Q: What does HSE06 give for Ca2ZrVO6 (space group C2/m)?
A: The computed min. direct gap is 2.60 eV.

Task: estimate the r2SCAN+rVV10 result for C12H7Br3O (space group P-1).
Answer: computed min. direct gap 3.58 eV